| Crystal | Case | Theory | Remark | Result |
|---|---|---|---|---|
| bare C54-TiSi2(001) | reaction Hf(NMe2)4 → C8H23HfN4* + H* (by C-H scission; Hf(NMe2)4 = tetrakis(dimethylamido)hafnium) at a full inhibitor layer of butanal (bound by butanal → C4H7O* + H*; 3.8 per nm²), 1.57 nm² cell, gas at 10 Pa | transition-state theory on optB88-vdW//r²SCAN+rVV10 | not checked against measurements; an unconfirmed saddle; the inhibitors move aside, over an unknown barrier; the slab has a lower form; with estimated vibrations | Arrhenius activation energy Ea with the adsorbed state as initial state, T = 250 °C 0.88 eV; decadic logarithm of the rate coefficient in s⁻¹ for reaction out of the adsorbed state at 250 °C -0.5; log10 of the probability of reaction per gas-surface collision at 250 °C -8.6 |
| bare W(110) | reaction Mo(NMe2)4 → C8H23MoN4* + H* (by C-H scission; Mo(NMe2)4 = tetrakis(dimethylamido)molybdenum) at a full inhibitor layer of aniline (bound by aniline → C6H6N* + ½ H2; 2.7 per nm²), 1.48 nm² cell, gas at 10 Pa | transition-state theory on optB88-vdW//r²SCAN+rVV10 | not checked against measurements; the inhibitors move aside, over an unknown barrier; with estimated vibrations | Arrhenius activation energy Ea with the adsorbed state as initial state, T = 250 °C 0.96 eV; decadic logarithm of the rate coefficient in s⁻¹ for reaction out of the adsorbed state at 250 °C -0.6; log10 of the reverse rate constant in s⁻¹ at 250 °C 7.3; log10 of the probability of reaction per gas-surface collision at 250 °C -10.8 |
| bare Ru(0001) | reaction CoCp2 → C10H9Co* + H* (by C-H scission; CoCp2 = bis(cyclopentadienyl)cobalt) at a full inhibitor layer of bis(dimethylamino)dimethylsilane (bound by SiMe2(NMe2)2 → SiC6H17N2* + ½ H2; 1.9 per nm²), less one molecule per cell,, 1.57 nm² cell, gas at 10 Pa | transition-state theory on r²SCAN+rVV10 | not checked against measurements; with estimated vibrations | Arrhenius activation energy Ea with the adsorbed state as initial state, T = 250 °C 0.30 eV; log₁₀ of the Arrhenius prefactor for the surface reaction starting from the adsorbed state, in s⁻¹, at 250 °C 13.1; decadic logarithm of the rate coefficient in s⁻¹ for reaction out of the adsorbed state at 250 °C 10.2; log10 of the reverse rate constant in s⁻¹ at 250 °C 5.6; log10 of the probability of reaction per gas-surface collision at 250 °C 0.0 |
| wurtzite ZnO(0001) surface hydroxylated with 5.6 OH/nm² at bridging sites | reaction O-H* + Ru(EtCp)2 → O-Ru(EtCp)* + EtCpH (Ru(EtCp)2 = bis(ethylcyclopentadienyl)ruthenium) at a full inhibitor layer of (dimethylamino)trimethylsilane (bound by SiMe3(NMe2) + H* → SiC3H9* + C2H7N; 2.8 per nm²), A = 1.44 nm², P = 10 Pa | transition-state theory on rev-vdW-DF2//r²SCAN+rVV10 | not checked against measurements; from a constrained structure, not a true saddle; the polar slab has an unscreened field; with estimated vibrations | Arrhenius activation energy Ea with the adsorbed state as initial state, T = 250 °C 4.90 eV; decadic logarithm of the rate coefficient in s⁻¹ for reaction out of the adsorbed state at 250 °C -34.3; log10 of the probability of reaction per gas-surface collision at 250 °C -49.2 |
| amorphous SiO2 with 4.1 OH per nm² | reaction [C8H17O3P]H* + HfCp(NMe2)3 → [C8H17O3P]Hf(C5H5)(NMe2)2* + HNMe2 (HfCp(NMe2)3 = (cyclopentadienyl)tris(dimethylamido)hafnium) at a full inhibitor layer of octylphosphonic acid (bound by OctPO3H2 + OH* → PC8H18O3* + H2O; 4.1 per nm²), 1.45 nm² cell, gas at 10 Pa | transition-state theory on optB88-vdW//r²SCAN+rVV10 | not checked against measurements; from a constrained structure, not a true saddle; one patch of a glass that a learned potential made; the slab has a lower form; with estimated vibrations | Arrhenius activation energy Ea with the adsorbed state as initial state, T = 250 °C 4.82 eV; decadic logarithm of the rate coefficient in s⁻¹ for reaction out of the adsorbed state at 250 °C -36.2; log10 of the probability of reaction per gas-surface collision at 250 °C -47.0 |
| β-Si3N4(0001) with 6.0 OH and 6.0 NH per nm², carrying the product of O-H* + Mo(PhEt)2 → O-Mo(PhEt)(PhEt·H)* | reaction Mo(PhEt)(PhEt·H)* + H2 → MoH(PhEt)(PhEt·H)* + H* (with that H on an atom that held the fragment), 1.50 nm² cell, gas at 10 Pa | transition-state theory on optB88-vdW//r²SCAN+rVV10 | not checked against measurements; a lower path may exist; the reference surface relaxed to a lower form; the slab has a lower form; the surface rearranged as it relaxed | Arrhenius activation energy Ea with the adsorbed state as initial state, T = 250 °C 0.90 eV; decadic logarithm of the rate coefficient in s⁻¹ for reaction out of the adsorbed state at 250 °C 2.1; lg(rf / s⁻¹) per site, reverse reaction excluded, T = 250 °C -5.4 |
| a-Al₂O₃ (7.2 OH/nm²) | reaction O-H* + MoCl5 → O-MoCl4* + HCl at a full inhibitor layer of FC6H4NH2 (bound by FC6H4NH2 + OH* → C6H5NF* + H2O; 3.6 per nm²), less one molecule per cell,, A = 1.11 nm², P = 10 Pa | transition-state theory on HSE06-D3(BJ)//r²SCAN+rVV10 | not checked against measurements; one patch of a glass that a learned potential made; the slab has a lower form; with estimated vibrations | Arrhenius activation energy Ea with the adsorbed state as initial state, T = 400 °C 1.30 eV; decadic logarithm of the rate coefficient in s⁻¹ for reaction out of the adsorbed state at 400 °C 4.7; log10 of the probability of reaction per gas-surface collision at 400 °C -2.0 |
| clean copper (111) surface | reaction C8H20NSi* + H2 → SiMe2(nBu)(NMe2) + H* at a full inhibitor layer of butyl(dimethylamino)dimethylsilane (bound by SiMe2(nBu)(NMe2) → SiC8H20N* + ½ H2; 1.3 per nm²), A = 1.48 nm², P = 10 Pa | transition-state theory on rev-vdW-DF2//r²SCAN+rVV10 | r2SCAN+rVV10 missed its lab check on layers' densities and losses | Arrhenius activation energy Ea with the adsorbed state as initial state, T = 250 °C 0.67 eV; decadic logarithm of the rate coefficient in s⁻¹ for reaction out of the adsorbed state at 250 °C 3.8; log10 of the reverse rate constant in s⁻¹ at 250 °C -2.6; Arrhenius activation energy for desorption of the gaseous product at 250 °C 1.06 eV; log10 of the rate coefficient for desorption of the gaseous product in s⁻¹ at 250 °C 7.8; log10 of the probability of reaction per gas-surface collision at 250 °C -8.9 |
| hydrogen-terminated silicon (110) surface with one H atom on each topmost Si | reaction Si-H* + MoOCl4 → Si-MoOCl3* + HCl, A = 1.25 nm², P = 10 Pa | transition-state theory on HSE06-D3(BJ)//r²SCAN+rVV10 | r2SCAN+rVV10 missed its lab check on sticking probabilities; a lower path may exist; a spin crossing wasn't calculated; an electron probably moves on adsorption; its electronic state is in doubt | Arrhenius activation energy Ea with the adsorbed state as initial state, T = 250 °C 0.89 eV; decadic logarithm of the rate coefficient in s⁻¹ for reaction out of the adsorbed state at 250 °C 6.2 |
| TiN(111), with a full layer of O in the places of the next N, and H on one O in three | reaction O-H* + Hf(NMe2)4 → O-Hf(NMe2)3* + HNMe2 (Hf(NMe2)4 = tetrakis(dimethylamido)hafnium) at a full inhibitor layer of 3-hexyne (bound by hexyne + H* → C6H11*; 3.1 per nm²), less one molecule per cell,, 1.62 nm² cell, gas at 10 Pa | transition-state theory on r²SCAN+rVV10 | not checked against measurements; from a constrained structure, not a true saddle; with estimated vibrations | Arrhenius activation energy Ea with the adsorbed state as initial state, T = 250 °C 1.20 eV; log₁₀ of the Arrhenius prefactor for the surface reaction starting from the adsorbed state, in s⁻¹, at 250 °C 9.9; decadic logarithm of the rate coefficient in s⁻¹ for reaction out of the adsorbed state at 250 °C -1.7; log10 of the probability of reaction per gas-surface collision at 250 °C -16.0 |
| Si0.5Ge0.5(100), with OH on each dimer's Si and H on its Ge, on alternate sides of the row | reaction Ru(tmm)(CO)3 → Ru(tmm)(CO)2* + CO (Ru(tmm)(CO)3 = tricarbonyl(trimethylenemethane)ruthenium) at a full inhibitor layer of (dimethylamino)trimethylsilane (bound by SiMe3(NMe2) + H* → SiC3H9* + C2H7N; 3.3 per nm²), less one molecule per cell,, 1.22 nm² cell, gas at 10 Pa | transition-state theory on r²SCAN+rVV10 | not checked against measurements; a spectator ligand has slipped on or left its metal; from a constrained structure, not a true saddle; one random arrangement of the alloy; the constraint may raise the top; the true top may be higher; with estimated vibrations | Arrhenius activation energy Ea with the adsorbed state as initial state, T = 250 °C 2.02 eV; log₁₀ of the Arrhenius prefactor for the surface reaction starting from the adsorbed state, in s⁻¹, at 250 °C 12.0; decadic logarithm of the rate coefficient in s⁻¹ for reaction out of the adsorbed state at 250 °C -7.4; log10 of the probability of reaction per gas-surface collision at 250 °C -20.6 |
| a-HfO₂ (6.7 OH/nm²) | reaction O-H* + HfCl4 → O-HfCl3* + HCl at a full inhibitor layer of methanethiol (bound by MeSH + OH* → CH3S* + H2O; 3.3 per nm²), A = 1.19 nm², P = 10 Pa | transition-state theory on ωB97M-V//r²SCAN+rVV10 | not checked against measurements; one patch of a glass that a learned potential made; with estimated vibrations | Arrhenius activation energy Ea with the adsorbed state as initial state, T = 250 °C 0.56 eV; decadic logarithm of the rate coefficient in s⁻¹ for reaction out of the adsorbed state at 250 °C 7.7; log10 of the reverse rate constant in s⁻¹ at 250 °C 7.2; Arrhenius activation energy for desorption of the gaseous product at 250 °C 0.27 eV; log10 of the rate coefficient for desorption of the gaseous product in s⁻¹ at 250 °C 11.6; log10 of the probability of reaction per gas-surface collision at 250 °C 0.0 |
| amorphous RuO₂ film on Ru(0001) bearing 3.8 OH/nm² (model of the native oxide on Ru) | reaction C2H3O2* + H2O → AcOH + OH* at a full inhibitor layer of acetic acid (bound by AcOH + OH* → C2H3O2* + H2O; 3.8 per nm²), A = 1.57 nm², P = 10 Pa | transition-state theory on optB88-vdW//r²SCAN+rVV10 | r2SCAN+rVV10 missed its lab check on layers' densities and losses; its electronic state is in doubt; one patch of a glass that a learned potential made; other bonds change too; with estimated vibrations | Arrhenius activation energy Ea with the adsorbed state as initial state, T = 250 °C 1.47 eV; decadic logarithm of the rate coefficient in s⁻¹ for reaction out of the adsorbed state at 250 °C 1.9; log10 of the probability of reaction per gas-surface collision at 250 °C -8.3 |
| amorphous MoO3 with 4.1 OH per nm² (a model of molybdenum's native oxide), carrying the product of Ru(cymene)(chd) → Ru(cymene)* + chd | reaction Ru(cymene)* + H2 → RuH(cymene)* + H* (with that H on an atom that held the fragment), A = 1.46 nm², P = 10 Pa | transition-state theory on r²SCAN+rVV10 | not checked against measurements; a lower path may exist; from a constrained structure, not a true saddle; includes a rearrangement of the surface; one patch of a glass that a learned potential made; the precursor's own reaction is doubtful; with estimated vibrations | Arrhenius activation energy Ea with the adsorbed state as initial state, T = 250 °C 0.31 eV; log₁₀ of the Arrhenius prefactor for the surface reaction starting from the adsorbed state, in s⁻¹, at 250 °C 14.2; decadic logarithm of the rate coefficient in s⁻¹ for reaction out of the adsorbed state at 250 °C 11.2; lg(rf / s⁻¹) per site, reverse reaction excluded, T = 250 °C 2.2 |
| (0001) surface of wurtzite CoO bearing 5.7 bridging OH groups per square nanometre, representing cobalt native oxide | reaction O-H* + SiMe2(NMe2)2 → O-SiMe2(NMe2)* + HNMe2 (SiMe2(NMe2)2 = bis(dimethylamino)dimethylsilane), A = 1.40 nm², P = 10 Pa | transition-state theory on r²SCAN+rVV10 | this method missed its lab check on sticking probabilities; a lower path may exist; includes a rearrangement of the surface; with estimated vibrations | Arrhenius activation energy Ea with the adsorbed state as initial state, T = 250 °C 1.14 eV; log₁₀ of the Arrhenius prefactor for the surface reaction starting from the adsorbed state, in s⁻¹, at 250 °C 14.9; decadic logarithm of the rate coefficient in s⁻¹ for reaction out of the adsorbed state at 250 °C 3.9 |
| clean platinum (111) surface | reaction Ru(tmm)(CO)3 → C7H5O3Ru* + H* (by C-H scission; Ru(tmm)(CO)3 = tricarbonyl(trimethylenemethane)ruthenium) at a full inhibitor layer of pyridine (bound by pyridine → C5H4N* + ½ H2; 4.2 per nm²), A = 1.67 nm², P = 10 Pa | transition-state theory on r²SCAN+rVV10 | not checked against measurements; the inhibitors move aside, over an unknown barrier; with estimated vibrations | Arrhenius activation energy Ea with the adsorbed state as initial state, T = 250 °C 1.61 eV; log₁₀ of the Arrhenius prefactor for the surface reaction starting from the adsorbed state, in s⁻¹, at 250 °C 11.8; decadic logarithm of the rate coefficient in s⁻¹ for reaction out of the adsorbed state at 250 °C -3.7; log10 of the reverse rate constant in s⁻¹ at 250 °C 6.6; log10 of the probability of reaction per gas-surface collision at 250 °C -17.5 |